Calculated properties

In$_2$Cu (I4/mmm, tetragonal) | PBE+D3(BJ) | volume: 20 Å³/atom
CrH2 (Fm-3m) | PET-OMat-S (machine-learned potential) (remark: not the ground state) | bulk modulus: 158 GPa
α-tungstic oxide (P4/nmm, tetragonal), ε$_{biax}$ = -4.5% in the (110) plane | DFT-PBE | energy relative to the unstrained cell: 98.61 meV/atom | mean in-plane stress, positive in tension: -27.89 GPa
Cs$_2$LiIrC$_6$N$_6$ (Fm$\bar{3}$m, cubic), ε$_{biax}$ = +1.2% in the (001) plane | DFT-PBEsol | lowest optical phonon at the zone centre (negative if imaginary): -50.25 cm⁻¹ | mean electronic relative permittivity: 2.700 | long-wavelength refractive index (mean over directions): 1.643 | birefringence (extraordinary less ordinary index): -0.001